Computed values

## CaSi (Cmcm), Ca vacancy
RPBE results
remark: the same calculation in r2SCAN missed its lab check on diffusion in compounds
E_f,eff (300 °C, stoichiometric composition): 1.23 eV

## HfSi (hafnium monosilicide) (Pnma), v_Hf
DFT (PBEsol) results
remark: the same calculation in r2SCAN missed its lab check on diffusion in compounds
E_f,eff (300 °C, stoichiometric composition): 2.34 eV

## the Ta adatom on Si/Ta-terminated C40 TaSi2(11-20), ideal cut, lowest-energy termination
r2SCAN meta-GGA results
remark: not checked against measurements; uses lower magnetic states in which it wasn't relaxed; this ideal face wouldn't be stable in equilibrium
E_f^eff at 300 °C (relative to stoichiometric bulk): 1.03 eV

## CuAl2 (I4/mcm), Cu on Al's site paired with one Al vacancy
RPBE results
remark: the same calculation in r2SCAN missed its lab check on diffusion in compounds
E_f,eff (300 °C, stoichiometric composition): 1.63 eV

## Al₃Ni (Pnma), v_Ni
RPBE results
remark: the same calculation in r2SCAN missed its lab check on diffusion in compounds
E_f,eff (300 °C, stoichiometric composition): 0.97 eV

## the Al adatom on Al-terminated D513 Ni2Al3(0001), ideal cut, lowest-energy termination
r2SCAN meta-GGA results
remark: not checked against measurements; uses lower magnetic states in which it wasn't relaxed; this ideal face wouldn't be stable in equilibrium
E_f^eff at 300 °C (relative to stoichiometric bulk): -0.09 eV

## Os2Al3 (I4/mmm), Al on Os's site paired with one Os vacancy
DFT (PBEsol) results
remark: the same calculation in r2SCAN missed its lab check on diffusion in compounds; uses lower magnetic states in which it wasn't relaxed
E_f,eff (300 °C, stoichiometric composition): 2.91 eV

## extra Sc atom adsorbed on the terminating Sc/Si layer of CrB-type ScSi(010), non-reconstructed surface, lowest-γ termination
r2SCAN meta-GGA results
remark: not checked against measurements; uses lower magnetic states in which it wasn't relaxed
E_f^eff at 300 °C (relative to stoichiometric bulk): 2.74 eV

## Rh₂Si (Pnma), v_Si
r2SCAN meta-GGA results
remark: this method missed its lab check on diffusion in compounds
E_f,eff (300 °C, stoichiometric composition): 1.43 eV

## Si surface vacancy on Si/V-terminated C40-VSi₂(11-20), non-reconstructed surface, lowest-γ termination
DFT (PBEsol) results
remark: not checked against measurements; its lowest form is V vacancy plus V on Si's site; may include the magnetism of the slab's underside; uses lower magnetic states in which it wasn't relaxed; this ideal face wouldn't be stable in equilibrium
E_f^eff at 300 °C (relative to stoichiometric bulk): 1.33 eV

## the Al adatom on Al/Li-terminated L12 Al3Li(110), top atoms shifted to the lowest form found in the cut's own cell
DFT (PBEsol) results
remark: not checked against measurements; its lowest form is Al on Li's site plus Li adatom; this form of the face wouldn't be stable in equilibrium
E_f^eff at 300 °C (relative to stoichiometric bulk): 0.39 eV

## Ni adatom on Si-terminated fluorite NiSi2(111), non-reconstructed surface, lowest-γ termination
r2SCAN meta-GGA results
remark: not checked against measurements; which defect holds an off-stoichiometry is unsure; this ideal face wouldn't be stable in equilibrium
E_f^eff at 300 °C (relative to stoichiometric bulk): 1.54 eV

## LaSi₂ (lanthanum disilicide) (I4₁/amd), v_La
DFT (PBEsol) results
remark: the same calculation in r2SCAN missed its lab check on diffusion in compounds
E_f,eff (300 °C, stoichiometric composition): 0.91 eV

## the La adatom on La-terminated C15 Al2La(111), ideal cut
DFT (PBEsol) results
remark: not checked against measurements; another, rearranged cut of this plane is lower; this ideal face wouldn't be stable in equilibrium
E_f^eff at 300 °C (relative to stoichiometric bulk): 1.62 eV

## the Si vacancy on Pd-terminated Fe2P-type Pd2Si(10-11), ideal cut, lowest-energy termination
DFT (PBEsol) results
remark: not checked against measurements; a lower form of the defect may exist; the crystal distorts easily, so it may depend on the cell
E_f^eff at 300 °C (relative to stoichiometric bulk): 0.52 eV

## HfSi₂ (hafnium disilicide) (Cmcm), paired Hf and Si vacancies
DFT (PBEsol) results
remark: the same calculation in r2SCAN missed its lab check on diffusion in compounds
E_f,eff (300 °C, stoichiometric composition): 1.99 eV

## Al monovacancy on the Al termination of D022-type Al₃Hf(001), surface atoms displaced to the lowest-energy structure found in the as-cut cell
RPBE results
remark: not checked against measurements
E_f^eff at 300 °C (relative to stoichiometric bulk): 0.24 eV

## the Sc vacancy on Al/Sc-terminated C15 Al2Sc(110), ideal cut, lowest-energy termination
DFT (PBEsol) results
remark: not checked against measurements; this ideal face wouldn't be stable in equilibrium
E_f^eff at 300 °C (relative to stoichiometric bulk): 0.55 eV

## Al₃Y (P6₃/mmc), Y_Al–V_Al defect complex
RPBE results
remark: the same calculation in r2SCAN missed its lab check on diffusion in compounds
E_f,eff (300 °C, stoichiometric composition): 3.07 eV

## the Si vacancy on Si-terminated W5Si3-type W5Si3(100), ideal cut, lowest-energy termination
RPBE results
remark: not checked against measurements; uses lower magnetic states in which it wasn't relaxed
E_f^eff at 300 °C (relative to stoichiometric bulk): 0.38 eV

## V_Si on Si-terminated C40-NbSi₂(10-11), bulk-terminated surface
RPBE results
remark: not checked against measurements; its lowest form is 2 × Si vacancy plus Si adatom; may depend on the cell's size; may not be converged with the cell's size; uses lower magnetic states in which it wasn't relaxed; another, rearranged cut of this plane is lower; this ideal face wouldn't be stable in equilibrium
E_f^eff at 300 °C (relative to stoichiometric bulk): -0.47 eV

## Ti adatom on the mixed Si/Ti-terminated TiSi(110) surface (FeB structure), bulk-terminated surface
DFT (PBEsol) results
remark: not checked against measurements; uses lower magnetic states in which it wasn't relaxed; another, rearranged cut of this plane is lower; this ideal face wouldn't be stable in equilibrium
E_f^eff at 300 °C (relative to stoichiometric bulk): 0.90 eV

## ScAl (Pm-3m), Scᵢ
RPBE results
remark: not checked against measurements; its lowest form is Sc on Al's site plus Al interstitial
E_f,eff (300 °C, stoichiometric composition): 3.37 eV
complex binding energy for Sc on Al's site and Al interstitial (energy cost of separating the pair): 0.25 eV

## Mo vacancy on Mo/Si-terminated A15 Mo3Si(211), non-reconstructed surface, lowest-γ termination
r2SCAN meta-GGA results
remark: not checked against measurements; this ideal face wouldn't be stable in equilibrium
E_f^eff at 300 °C (relative to stoichiometric bulk): 0.56 eV

## V_Si on Si-terminated C49-TiSi₂(021), bulk-terminated surface
DFT (PBEsol) results
remark: not checked against measurements; another, rearranged cut of this plane is lower; this ideal face wouldn't be stable in equilibrium
E_f^eff at 300 °C (relative to stoichiometric bulk): 0.41 eV

## Ti vacancy on Al-terminated L10 TiAl(111), non-reconstructed surface, lowest-γ termination
RPBE results
remark: not checked against measurements; its lowest form is 2 × Al vacancy plus Al on Ti's site plus Al adatom; may include the magnetism of the slab's underside; uses lower magnetic states in which it wasn't relaxed; this ideal face wouldn't be stable in equilibrium
E_f^eff at 300 °C (relative to stoichiometric bulk): -0.06 eV

## Si surface vacancy on MnP-structured NiSi(010) with mixed Ni–Si termination, bulk-terminated surface
r2SCAN meta-GGA results
remark: not checked against measurements; its lowest form is 2 × Si vacancy plus Si on Ni's site plus Ni adatom; a lower form of the defect may exist; this ideal face wouldn't be stable in equilibrium
E_f^eff at 300 °C (relative to stoichiometric bulk): 0.69 eV

## Cu atom adsorbed on Al-terminated CuAl(110) (C2/m phase), most stable ideal bulk termination, β = 125° cell setting
r2SCAN meta-GGA results
remark: not checked against measurements; its lowest form is Cu on Al's site plus Al adatom; this ideal face wouldn't be stable in equilibrium
E_f^eff at 300 °C (relative to stoichiometric bulk): 0.24 eV

## Si adatom on the mixed Ir/Si-terminated IrSi(010) surface (MnP structure), bulk-terminated surface
DFT (PBEsol) results
remark: not checked against measurements; the perfect crystal would probably distort at 0 K; this ideal face wouldn't be stable in equilibrium; the crystal distorts easily, so it may depend on the cell; may not be converged with the cell's size
E_f^eff at 300 °C (relative to stoichiometric bulk): 0.70 eV

## PdAl (P2₁3), v_Al
RPBE results
remark: the same calculation in r2SCAN missed its lab check on diffusion in compounds
E_f,eff (300 °C, stoichiometric composition): 1.58 eV

## the Si adatom on Hf/Si-terminated CuAl2-type Hf2Si(101), ideal cut, lowest-energy termination
DFT (PBEsol) results
remark: not checked against measurements; this ideal face wouldn't be stable in equilibrium
E_f^eff at 300 °C (relative to stoichiometric bulk): -0.83 eV

## the Ni vacancy on Ni-terminated δ-Ni2Si(100), ideal cut, lowest-energy termination
DFT (PBEsol) results
remark: not checked against measurements
E_f^eff at 300 °C (relative to stoichiometric bulk): 0.12 eV